compound, space group, case, functional, result
rhombohedral IrNiSi4, R-3m, -, PBEsol, N(E) within ~0.2 eV of EF 0.224 states/eV per atom; Hill-averaged shear modulus GH 45.07 GPa; Young's modulus E in the Hill approximation 124.6 GPa; C11 236.6 GPa; C12 146.6 GPa; C13 136.2 GPa
orthorhombic HfSnS4, Cmmm, -, r²SCAN+rVV10, N(E) within ~0.2 eV of EF 0.042 states/eV per atom
Zr2VTiSi4, Pm, -, r2SCAN, N(E) within ~0.2 eV of EF 0.468 states/eV per atom
Ca3CuAl3Si2, P-62m, -, HSE06, N(E) within ~0.2 eV of EF 0.181 states/eV per atom
cubic Hf2PdAu, Fm-3m, -, WC, N(E) within ~0.2 eV of EF 1.008 states/eV per atom; Fermi velocity averaged over the Fermi surface 4.372 10⁵ m/s
Z phase (TaCrN), -, "biaxially strained by +1.5% in the (001) plane, cell otherwise fixed", LDA, N(E) within ~0.2 eV of EF 0.385 states/eV per atom
orthorhombic RhPt2Cu, Pmmm, -, r2SCAN, N(E) within ~0.2 eV of EF 1.218 states/eV per atom; Fermi velocity averaged over the Fermi surface 2.736 10⁵ m/s; Hill-averaged shear modulus GH 83.17 GPa; Young's modulus E in the Hill approximation 224.1 GPa; Poisson's ratio (Hill) 0.347; longitudinal acoustic velocity (polycrystalline average) 4.651 km/s
cubic AuIn2, Fm-3m, +0.8% uniaxial deformation along [111], LDA, N(E) within ~0.2 eV of EF 0.342 states/eV per atom; Fermi velocity averaged over the Fermi surface 11.59 10⁵ m/s
tetragonal Hf2NbAu, P4/mmm, -, HSE06, N(E) within ~0.2 eV of EF 0.797 states/eV per atom; Fermi velocity averaged over the Fermi surface 4.732 10⁵ m/s
orthorhombic CoSi, Immm, -, r2SCAN, N(E) within ~0.2 eV of EF 0.513 states/eV per atom; Fermi velocity averaged over the Fermi surface 3.120 10⁵ m/s
orthorhombic ordered ScP0.25As0.75, Cmmm, -1.5% uniaxial deformation along [010], r²SCAN-L, N(E) within ~0.2 eV of EF 0.116 states/eV per atom
orthorhombic Co2N, Pnnm, +2.4% (001) biaxial strain, PBEsol, "N(E) within ~0.2 eV of EF 0.884 states/eV per atom; E(ε) − E(0) 12.00 meV atom⁻¹; average in-plane normal stress (+ tensile, − compressive) 8.702 GPa"